layered hexagonal (held flat) AlN with Mg on 16.7% of the cation sites and Hf on 16.7% of the cation sites (clamped to the wurtzite phase's (0001) plane at +3% biaxial strain, one quasi-random Al32Mg8Hf8N48 cell) was studied in HSE06 on r²SCAN+rVV10 geometries (remark: not checked against measurements), where its ΔE relative to the wurtzite film equals 88.8 meV per formula unit.

Within harmonic transition-state theory on RPBE//rev-vdW-DF2, the reaction Ru(PhEt)(chd)* → Ru(chd)* + PhEt* on Ru(10-11) (PhEt: ethylbenzene, chd: 1,3-cyclohexadiene) (remark: an adsorbate's ring lies on the surface, and has nearly left its metal; the path may rise further; only an estimate, as no saddle converged) is found to have a log10(k_rev/s⁻¹) at 300 °C, per site at unit coverages of -14.3.

Within r²SCAN on HSE06 geometries, Al on Hf's site next to interstitial Cu in monoclinic HfO2 in P21/c (charge -1, spin 1/2, about C1 symmetry, nucleus: Hf with 7 O at 2.08 to 2.28 Å and 1 Cu at 2.60 Å, 2.6 Å from the atom with the most spin) (remark: this charge is never the stable one) is found to have a Voronoi atomic spin population ρ of 0.151 electrons.

The recoil ejection of AlO from the surface of (111) surface of aluminum, initially bare, with 3.6 oxygen atoms added per square nanometer (AlO with its shared ligands kicked outward normal to the surface, its Al bonded to 6 surface Al and 1 surface O atoms, its O atoms making 2 bonds to surface Al, Al 0.61 Å under the uppermost atom, 0.83 nm², 0 K, one run at 12.33 eV recoil) was studied in r²SCAN molecular dynamics, where its magnetic moment summed over the atomic spheres of the AlO at 7.28 fs equals 0.00 μ_B, its magnetic moment summed over the atomic spheres of the AlO at 14.6 fs equals 0.00 μ_B, its magnetic moment summed over the atomic spheres of the AlO at 22.01 fs equals 0.00 μ_B, its magnetic moment summed over the atomic spheres of the AlO at 31.16 fs equals 0.12 μ_B, its magnetic moment summed over the atomic spheres of the AlO at 40.97 fs equals 0.00 μ_B and its magnetic moment summed over the atomic spheres of the AlO at 51.33 fs equals 0.00 μ_B.

Within RPBE//rev-vdW-DF2, HCOOH* → HCOO* + H* on Mo(321) precovered with 5.4 I/nm² (periodic surface cell of 1.11 square nanometres) (remark: the layer rearranges into a higher form than its reference, and a lower one may exist) is found to have an activation energy of the reverse reaction from the separately adsorbed products of 1.41 eV.

Within r²SCAN, Na substituting for Ca complexed with O substituting for F in cubic CaF2 (charge +2, Cs symmetry, local vibrational mode: the highest of 2, mainly a stretch of F-O) (remark: the structure may be metastable in r2SCAN; the structure changed as it relaxed) is found to have a harmonic vibrational frequency of 899 1/cm, an ω_harm (72-site cell, 1 k-point) of 904 1/cm and a harmonic vibrational frequency with ¹⁸O substituted for ¹⁶O at the defect O atom of 871 1/cm.

Within RPBE, W/TiN(111) (single adatom, 1 ML NH adsorbed at next-layer N sites) (remark: the same calculation in r2SCAN+rVV10 missed its lab check on metal adatoms; the adatom is metastable, as it's lower once it enters or rearranges the surface; it has partly or wholly broken a bond of the surface; an idealized termination) is found to have an adsorption energy referenced to the isolated gas-phase atom (negative if bound) of -5.339 eV.

Ge substituting for Zr complexed with Sc substituting for Zr in monoclinic ZrO2 (charge 0, spin 1/2, about C1 symmetry, nucleus: Ge with 6 O at 1.86 to 2.02 Å, part of the defect, 1.86 Å from the atom with the most spin) was studied in r²SCAN on HSE06 geometries (remark: a lower, rearranged state exists), where its e²qQ/h of ⁷³Ge equals 6.76 MHz and its Voronoi atomic spin population ρ equals -0.006 electrons.

A loss peak (mostly the O-H stretch of hydrogen-bonded OH bonded to Si) in the infrared difference spectrum (after less before, reacting groups only, field normal to the surface, 20 cm-1 line width) of the step Hf-O-H* + Zr(NMe2)4 → Hf-O-Zr(NMe2)3* + HNMe2 (earlier: HfCl4 binds at O-H and loses Cl as HCl, then H2O replaces the grafted group's Cl with OH, releasing HCl (three times)) on hydroxylated (101) face of α-cristobalite SiO2 with 4.9 OH nm⁻² present as single silanols (slab model with a cell area of 1.6 nm²) was studied in r²SCAN+rVV10 (remark: not checked against measurements; the product may have lower forms), where its decrease in IR intensity per cell (single-line equivalent, matched by peak height) equals 250 km/mol.

Within rev-vdW-DF2 on r²SCAN+rVV10 geometries, the reaction Si-CH3 + CH3OH → Si-OCH3 + CH4 of one molecule with one Si-CH3 bond in organosilicate glass (SiCOH) with one methyl group to each Si (modelled as Si22C22O33H66) (at one 1.86 Å bond picked as typical, with the attacked Si bonded to 2 O and 2 C, and the leaving C to 3 H and 1 Si at angles of 110°, 111° and 112° to the bond) (remark: not checked against measurements; the glass is a bond-switching model) is found to have an initial-state energy (molecule next to the bond) referenced to the free gas and the bare glass of -0.24 eV.

Within harmonic transition-state theory on r²SCAN+rVV10//rev-vdW-DF2, conversion of surface-bound cyclo[CCH(O)CH2CH2CCHCH2CH2] to cyclo[CCH(O)CH2CH2CCHCHCH2] by O adatoms, with OH* as co-product, on Rh(100) (remark: the same calculation in rev-vdW-DF2 missed its lab check on barriers; a lower path, on which other bonds change too, may exist) is found to have a log10 of the forward rate constant in s⁻¹ at 200 °C, per site at unit coverages of -2.2, a log10 of the forward rate constant in s⁻¹ at 300 °C, per site at unit coverages of 0.4, a log10 of the forward rate constant in s⁻¹ at 400 °C, per site at unit coverages of 2.3 and a log10(k_rev/s⁻¹) at 300 °C, per site at unit coverages of -4.7.

Within r²SCAN, a Ga atom (bonded to 4 O; 1.55 Å from the defect) at an O vacancy (charge 0; the missing O was bonded to 2 In and 1 Ga; nearest metals Ga at 1.5 Å, In at 1.7 Å, In at 2.2 Å, Ga at 3.3 Å and Ga at 3.5 Å) in amorphous In-Ga-Zn oxide (In:Ga:Zn = 1:1:2) (remark: such values missed their lab check; a learned potential made the glass) is found to have a C_Q(⁷¹Ga) of 6.0 MHz and an EFG asymmetry parameter η of 0.81.

Ru on N's site in Ta4N5 in I4/m (the lowest of the inequivalent sites) was studied in r²SCAN (remark: not checked against measurements), where its Ru impurity formation energy, referenced to bulk Ru and N2 equals 4.07 eV.

SiI2N(CH3)2 adsorbed on Si-terminated Mo5Si3(110) was studied in rev-vdW-DF2 (remark: some starts fell apart, so it may be short-lived), where its adsorbate net charge from Bader charge analysis equals -0.30 e, its change in work function due to adsorption of one adsorbate per 1.01 nm² equals -0.20 eV and its wavenumber of the stiffest harmonic adsorbate mode equals 3041 1/cm.

Within PBEsol ΔSCF on r²SCAN+rVV10 geometries, a Mo atom (in F6Mo; bonded to 6 F, and to O of the surface) of reacted MoF6 (turned into F6MoO (with O from the slab, on Ga)) on GaN(0001) with 0.75 ML OH and 0.25 ML H2O together capping every top Ga atom (adsorbate coverage of 0.95 per nm²) (remark: not checked against measurements; the slab has an unscreened polarization field; the surface is metastable, as it has a lower form; other products may be lower; less sure, as electrons probably drifted into a level that the hole pulls down; less sure for a transition metal in a compound) is found to have a molybdenum 3d5/2 core-electron binding energy shift (ΔCEBE) from Mo bonded to 6 F in gaseous MoF6 of -4.29 eV.

Within r²SCAN, an O atom (bonded to 2 In and 2 Zn; to 2 In and 1 Zn without the defect; 3.19 Å from the defect) at an O vacancy (charge +2; the missing O was bonded to 2 In and 2 Zn; nearest metals Zn at 2.2 Å, In at 2.5 Å, In at 2.6 Å, Zn at 2.7 Å and Zn at 3.1 Å) in amorphous In-Zn mixed oxide with a molar In-to-Zn ratio of 1:2 (remark: such values missed their lab check; a learned potential made the glass; the sign means little, as η is near 1) is found to have a C_Q(¹⁷O) of 2.74 MHz and an EFG asymmetry parameter η of 0.93.